Relaxed structures from a DFT study of HCHO adsorbed on Ru(0001) precovered with 2.9 CH2CHCH2 per nm²

They can include metastable forms and reference structures, such as a clean host or a free molecule. Learned potentials proposed many of the starting structures, and made any amorphous part.

A slab (C10H17ORu64), relaxed in rev-vdW-DF2 with the first 32 atoms held:
92
Lattice="10.8425 0 0 -5.4212 9.3898 0 0 0 22.5" pbc="T T F"
Ru 0 1.565 6
Ru 2.711 1.565 6
Ru 5.421 1.565 6
Ru 8.132 1.565 6
Ru -1.355 3.912 6
Ru 1.355 3.912 6
Ru 4.066 3.912 6
Ru 6.777 3.912 6
Ru -2.711 6.26 6
Ru 0 6.26 6
Ru 2.711 6.26 6
Ru 5.421 6.26 6
Ru -4.066 8.607 6
Ru -1.355 8.607 6
Ru 1.355 8.607 6
Ru 4.066 8.607 6
Ru 1.355 0.783 8.138
Ru 4.066 0.783 8.138
Ru 6.777 0.783 8.138
Ru 9.487 0.783 8.138
Ru 0 3.13 8.138
Ru 2.711 3.13 8.138
Ru 5.421 3.13 8.138
Ru 8.132 3.13 8.138
Ru -1.355 5.477 8.138
Ru 1.355 5.477 8.138
Ru 4.066 5.477 8.138
Ru 6.777 5.477 8.138
Ru -2.711 7.825 8.138
Ru 0 7.825 8.138
Ru 2.711 7.825 8.138
Ru 5.421 7.825 8.138
Ru -1.331 3.913 10.25
Ru 6.77 3.915 10.248
Ru 8.133 1.546 10.252
Ru 0.008 1.562 10.284
Ru 2.72 1.556 10.263
Ru 5.437 1.569 10.279
Ru 1.356 3.911 10.286
Ru 4.077 3.912 10.262
Ru -2.702 6.262 10.283
Ru 0.003 6.259 10.263
Ru 2.713 6.259 10.269
Ru 5.428 6.262 10.27
Ru -4.058 8.602 10.265
Ru -1.356 8.607 10.267
Ru 1.357 8.599 10.268
Ru 4.068 8.608 10.275
Ru 4.106 0.758 12.318
Ru 6.748 0.786 12.312
Ru 9.498 0.805 12.347
Ru -0.005 3.092 12.342
Ru 2.734 3.137 12.332
Ru 8.091 3.128 12.346
Ru -1.361 5.476 12.323
Ru 6.776 5.492 12.32
Ru 0.003 7.838 12.321
Ru 5.409 7.826 12.306
Ru 1.351 0.763 12.374
Ru 5.38 3.091 12.373
Ru 1.341 5.46 12.372
Ru 4.108 5.486 12.352
Ru -2.708 7.81 12.38
Ru 2.725 7.843 12.379
C 4.222 3.54 14.134
C -1.296 2.371 14.204
H 3.058 3.235 14.181
C 8.192 4.494 14.175
O 4.383 4.881 14.299
H -0.358 2.962 14.415
H -1.713 5.095 14.357
C 1.429 7.085 14.357
H 0.471 7.666 14.415
C -2.76 9.29 14.408
H 3.625 0.455 14.485
C 1.454 0.667 14.536
C 8.305 3.081 14.47
C 1.323 5.656 14.523
C -2.693 7.865 14.547
C 2.624 7.86 14.544
H 7.316 5.008 14.611
H 9.64 1.381 14.685
H 1.561 1.685 14.924
H 0.372 5.302 14.935
H -1.75 7.451 14.92
H 2.48 8.889 14.892
H 0.602 0.122 14.962
H 7.507 2.582 15.028
H 4.629 2.931 14.968
H 2.201 5.178 14.971
H 3.476 7.34 14.994
H -3.582 7.383 14.973

A slab (C10H17ORu64), relaxed in rev-vdW-DF2 with the first 32 atoms held:
92
Lattice="10.8425 0 0 -5.4212 9.3898 0 0 0 22.5" pbc="T T F"
Ru 0 1.565 6
Ru 2.711 1.565 6
Ru 5.421 1.565 6
Ru 8.132 1.565 6
Ru -1.355 3.912 6
Ru 1.355 3.912 6
Ru 4.066 3.912 6
Ru 6.777 3.912 6
Ru -2.711 6.26 6
Ru 0 6.26 6
Ru 2.711 6.26 6
Ru 5.421 6.26 6
Ru -4.066 8.607 6
Ru -1.355 8.607 6
Ru 1.355 8.607 6
Ru 4.066 8.607 6
Ru 1.355 0.783 8.138
Ru 4.066 0.783 8.138
Ru 6.777 0.783 8.138
Ru 9.487 0.783 8.138
Ru 0 3.13 8.138
Ru 2.711 3.13 8.138
Ru 5.421 3.13 8.138
Ru 8.132 3.13 8.138
Ru -1.355 5.477 8.138
Ru 1.355 5.477 8.138
Ru 4.066 5.477 8.138
Ru 6.777 5.477 8.138
Ru -2.711 7.825 8.138
Ru 0 7.825 8.138
Ru 2.711 7.825 8.138
Ru 5.421 7.825 8.138
Ru -0.004 1.555 10.26
Ru 2.726 1.552 10.263
Ru 5.424 1.571 10.267
Ru 8.132 1.563 10.261
Ru -1.338 3.904 10.252
Ru 1.348 3.921 10.287
Ru 4.073 3.905 10.252
Ru 6.775 3.912 10.282
Ru 5.423 6.249 10.257
Ru -2.689 6.266 10.276
Ru 0.011 6.269 10.267
Ru 2.713 6.262 10.264
Ru -4.037 8.598 10.275
Ru -1.35 8.61 10.282
Ru 1.358 8.606 10.267
Ru 4.065 8.607 10.261
Ru 1.331 0.815 12.326
Ru 6.8 0.796 12.304
Ru 0.036 3.062 12.341
Ru 2.738 3.149 12.297
Ru 8.147 3.13 12.33
Ru 4.086 5.492 12.291
Ru 6.75 5.518 12.331
Ru 0.011 7.844 12.324
Ru 5.404 7.811 12.283
Ru 4.074 0.749 12.388
Ru 9.476 0.773 12.358
Ru 5.44 3.137 12.385
Ru -1.343 5.46 12.398
Ru 1.398 5.467 12.372
Ru -2.739 7.763 12.383
Ru 2.726 7.838 12.396
O 0.621 1.836 14.076
C -3.218 6.564 14.243
C -0.581 1.129 14.317
C -1.801 4.444 14.312
C 4.045 2.295 14.362
H 3.068 2.844 14.407
H 8.098 3.842 14.386
H 6.725 5.88 14.358
C 1.544 7.029 14.423
C 5.234 3.09 14.541
C 1.57 5.589 14.524
C -1.95 5.868 14.475
H 0.551 7.524 14.506
C 3.96 0.874 14.551
C 2.685 7.878 14.57
H 10.472 0.171 14.83
H -0.959 3.961 14.815
H 2.989 0.491 14.88
H 9.559 1.732 14.921
H 5.073 4.113 14.903
H 2.512 5.177 14.912
H -3.438 7.433 14.881
H 2.5 8.905 14.901
H 4.82 0.399 15.039
H 6.075 2.583 15.032
H 0.696 5.11 14.971
H -1.181 6.399 15.045
H 3.587 7.426 14.998

A slab (C10H17ORu64), relaxed in rev-vdW-DF2 with the first 32 atoms held:
92
Lattice="10.8425 0 0 -5.4212 9.3898 0 0 0 22.5" pbc="T T F"
Ru 0 1.565 6
Ru 2.711 1.565 6
Ru 5.421 1.565 6
Ru 8.132 1.565 6
Ru -1.355 3.912 6
Ru 1.355 3.912 6
Ru 4.066 3.912 6
Ru 6.777 3.912 6
Ru -2.711 6.26 6
Ru 0 6.26 6
Ru 2.711 6.26 6
Ru 5.421 6.26 6
Ru -4.066 8.607 6
Ru -1.355 8.607 6
Ru 1.355 8.607 6
Ru 4.066 8.607 6
Ru 1.355 0.783 8.138
Ru 4.066 0.783 8.138
Ru 6.777 0.783 8.138
Ru 9.487 0.783 8.138
Ru 0 3.13 8.138
Ru 2.711 3.13 8.138
Ru 5.421 3.13 8.138
Ru 8.132 3.13 8.138
Ru -1.355 5.477 8.138
Ru 1.355 5.477 8.138
Ru 4.066 5.477 8.138
Ru 6.777 5.477 8.138
Ru -2.711 7.825 8.138
Ru 0 7.825 8.138
Ru 2.711 7.825 8.138
Ru 5.421 7.825 8.138
Ru -1.332 3.915 10.246
Ru 4.063 3.898 10.242
Ru 8.137 1.549 10.25
Ru -0.008 1.569 10.29
Ru 2.72 1.57 10.265
Ru 5.431 1.567 10.275
Ru 1.372 3.92 10.29
Ru 6.771 3.918 10.261
Ru -2.706 6.261 10.279
Ru 0.006 6.259 10.277
Ru 2.713 6.263 10.272
Ru 5.427 6.265 10.269
Ru -4.058 8.607 10.267
Ru -1.359 8.612 10.266
Ru 1.364 8.616 10.268
Ru 4.071 8.61 10.272
Ru 1.363 0.776 12.318
Ru 6.771 0.806 12.305
Ru 0.033 3.084 12.342
Ru 2.711 3.133 12.347
Ru -1.36 5.46 12.316
Ru 6.779 5.499 12.305
Ru 0.007 7.835 12.313
Ru 5.415 7.846 12.303
Ru 4.095 0.761 12.38
Ru 9.519 0.84 12.383
Ru 5.428 3.101 12.35
Ru 8.109 3.164 12.36
Ru 1.346 5.47 12.383
Ru 4.099 5.497 12.36
Ru -2.722 7.802 12.378
Ru 2.724 7.86 12.373
C 4.22 3.93 14.049
C -1.081 2.153 14.256
H 5.116 3.258 14.339
C 8.319 4.253 14.275
C 1.371 7.099 14.332
H 1.74 0.467 14.427
H -0.183 2.823 14.419
H 3.279 3.421 14.432
H -1.609 4.88 14.421
O 4.348 5.22 14.385
H 0.389 7.647 14.367
C -2.75 9.238 14.367
C 3.915 0.569 14.531
C 8.482 2.831 14.471
C 1.285 5.674 14.535
C -2.924 7.826 14.54
C 2.54 7.913 14.531
H 7.433 4.723 14.728
H -3.924 7.484 14.833
H 9.941 1.244 14.852
H 0.33 5.315 14.933
H 2.355 8.942 14.86
H 3.816 1.563 14.978
H 7.689 2.284 14.99
H 2.157 5.223 15.016
H -2.109 7.284 15.034
H 3.395 7.427 15.011
H -0.692 9.386 14.99

A slab (C10H17ORu64), relaxed in rev-vdW-DF2 with the first 32 atoms held:
92
Lattice="10.8425 0 0 -5.4212 9.3898 0 0 0 22.5" pbc="T T F"
Ru 0 1.565 6
Ru 2.711 1.565 6
Ru 5.421 1.565 6
Ru 8.132 1.565 6
Ru -1.355 3.912 6
Ru 1.355 3.912 6
Ru 4.066 3.912 6
Ru 6.777 3.912 6
Ru -2.711 6.26 6
Ru 0 6.26 6
Ru 2.711 6.26 6
Ru 5.421 6.26 6
Ru -4.066 8.607 6
Ru -1.355 8.607 6
Ru 1.355 8.607 6
Ru 4.066 8.607 6
Ru 1.355 0.783 8.138
Ru 4.066 0.783 8.138
Ru 6.777 0.783 8.138
Ru 9.487 0.783 8.138
Ru 0 3.13 8.138
Ru 2.711 3.13 8.138
Ru 5.421 3.13 8.138
Ru 8.132 3.13 8.138
Ru -1.355 5.477 8.138
Ru 1.355 5.477 8.138
Ru 4.066 5.477 8.138
Ru 6.777 5.477 8.138
Ru -2.711 7.825 8.138
Ru 0 7.825 8.138
Ru 2.711 7.825 8.138
Ru 5.421 7.825 8.138
Ru 5.426 1.556 10.247
Ru 5.409 6.252 10.247
Ru -4.059 8.613 10.245
Ru 4.079 8.611 10.24
Ru 0.006 1.567 10.268
Ru 2.72 1.564 10.274
Ru 8.143 1.557 10.277
Ru -1.36 3.911 10.25
Ru 1.35 3.903 10.266
Ru 4.066 3.905 10.276
Ru 6.77 3.909 10.281
Ru -2.696 6.26 10.28
Ru -0.003 6.251 10.255
Ru 2.718 6.264 10.263
Ru -1.361 8.612 10.293
Ru 1.371 8.6 10.283
Ru 1.357 0.795 12.333
Ru 6.814 0.809 12.327
Ru 9.44 0.761 12.307
Ru 2.701 3.126 12.299
Ru 8.132 3.114 12.324
Ru 1.388 5.472 12.326
Ru 4.051 5.466 12.328
Ru 6.758 5.474 12.32
Ru -2.727 7.836 12.337
Ru 0.027 7.821 12.33
Ru 4.066 0.783 12.388
Ru -0.007 3.098 12.372
Ru 5.424 3.123 12.383
Ru -1.384 5.481 12.364
Ru 2.645 7.849 12.376
Ru 5.409 7.827 12.397
C 1.556 7.271 14.145
C 5.417 6.383 14.164
H 0.412 7.633 14.193
C -4.132 8.519 14.166
C -1.277 3.897 14.35
O 1.635 5.923 14.322
C 5.301 1.614 14.425
H 8.611 3.31 14.413
H 6.359 5.79 14.354
H -3.167 7.96 14.366
H 6.265 1.062 14.511
C -0.074 3.131 14.537
C -1.397 5.326 14.519
C 5.498 7.793 14.505
H 1.362 0.153 14.582
C 4.096 0.847 14.56
C 5.367 3.044 14.55
H 4.541 5.843 14.577
H -0.211 2.109 14.906
H 6.305 3.451 14.942
H -2.354 5.669 14.926
H -1.216 9.218 14.941
H 3.24 1.391 14.977
H 4.473 3.52 14.971
H 0.777 3.668 14.97
H -0.523 5.809 14.965
H 2 7.868 14.971
H 4.704 8.272 15.083

A slab (C10H17ORu64), relaxed in rev-vdW-DF2 with the first 32 atoms held:
92
Lattice="10.8425 0 0 -5.4212 9.3898 0 0 0 22.5" pbc="T T F"
Ru 0 1.565 6
Ru 2.711 1.565 6
Ru 5.421 1.565 6
Ru 8.132 1.565 6
Ru -1.355 3.912 6
Ru 1.355 3.912 6
Ru 4.066 3.912 6
Ru 6.777 3.912 6
Ru -2.711 6.26 6
Ru 0 6.26 6
Ru 2.711 6.26 6
Ru 5.421 6.26 6
Ru -4.066 8.607 6
Ru -1.355 8.607 6
Ru 1.355 8.607 6
Ru 4.066 8.607 6
Ru 1.355 0.783 8.138
Ru 4.066 0.783 8.138
Ru 6.777 0.783 8.138
Ru 9.487 0.783 8.138
Ru 0 3.13 8.138
Ru 2.711 3.13 8.138
Ru 5.421 3.13 8.138
Ru 8.132 3.13 8.138
Ru -1.355 5.477 8.138
Ru 1.355 5.477 8.138
Ru 4.066 5.477 8.138
Ru 6.777 5.477 8.138
Ru -2.711 7.825 8.138
Ru 0 7.825 8.138
Ru 2.711 7.825 8.138
Ru 5.421 7.825 8.138
Ru 0.003 6.259 10.232
Ru 0.011 1.55 10.286
Ru 2.706 1.559 10.267
Ru 5.44 1.566 10.29
Ru 8.132 1.568 10.271
Ru -1.372 3.911 10.273
Ru 1.356 3.895 10.278
Ru 4.066 3.917 10.266
Ru 6.772 3.9 10.261
Ru -2.712 6.254 10.274
Ru 2.714 6.255 10.278
Ru 5.422 6.256 10.252
Ru -4.056 8.6 10.263
Ru -1.353 8.6 10.251
Ru 1.365 8.605 10.268
Ru 4.069 8.6 10.257
Ru 4.069 0.748 12.298
Ru 9.491 0.743 12.307
Ru -0.031 3.094 12.317
Ru 2.773 3.129 12.338
Ru 5.377 3.128 12.348
Ru 1.324 5.476 12.315
Ru 6.769 5.475 12.306
Ru -0.006 7.807 12.288
Ru 5.413 7.79 12.301
Ru 1.341 0.782 12.388
Ru 6.762 0.773 12.381
Ru 8.191 3.138 12.382
Ru -1.351 5.501 12.39
Ru 4.081 5.496 12.373
Ru -2.734 7.803 12.371
Ru 2.708 7.8 12.382
O 4.048 3.233 14.07
C -1.429 3.386 14.239
H -0.374 2.967 14.328
C 4.089 4.625 14.329
C -0.264 5.653 14.306
C 2.583 0.067 14.377
H 3.576 0.574 14.446
H 0.719 5.121 14.402
C 2.596 9.36 14.402
H 8.966 0.552 14.467
C 6.794 0.709 14.547
C -1.445 4.837 14.467
C 2.722 7.933 14.543
C -2.845 8.021 14.521
C 1.443 0.914 14.556
H -0.247 6.628 14.806
H 6.855 1.74 14.907
H 1.653 1.941 14.87
H 8.81 2.776 14.929
H 5.006 4.885 14.89
H 3.189 4.951 14.885
H -3.767 7.6 14.945
H 3.693 7.566 14.892
H 5.95 0.153 14.973
H 0.566 0.462 15.033
H -2.295 5.257 15.015
H 1.873 7.42 15.01
H -1.942 7.592 14.965
